Computed values

B2GP-PLYP-D3(BJ)//ωB97X-D3(BJ) gives the gas-phase ion-pair dissociation e⁻ + WFCl3 → WCl3⁺ + F⁻ + e⁻ (remark: not checked against measurements; a ground state's spin is unsure) a thermochemical threshold Eth(0 K) of 9.88 eV. PBEsol gives wurtzite AlN doped with Ge (12.5% of cation sites), charge-compensated by cation vacancies (4.17% of cation sites) (zero pressure, one Al40Ge6N48 SQS, single-domain state) (remark: the same calculation in r2SCAN+rVV10 missed its lab check) a piezoelectric coefficient d33 of 6.2 pm/V, a piezoelectric coefficient d31 of -2.5 pm/V, a piezoelectric coefficient d15 of -3.5 pm/V and a d33,f piezo coefficient of a clamped thin film (c-axis direction) of 4.73 pm/V.